{"formula": "CsRbHgTe", "sg": "#215", "xc": "PET-OMAD-S (machine-learned potential)", "highest zone-centre vibration of the computed cell [cm⁻¹]": 96.02, "energy relative to the F-43m order [meV/atom]": -5.547}
{"formula": "NbW2S2Se4", "sg": "#156", "xc": "HSE06+D3(BJ)", "computed band gap [eV]": 0.00}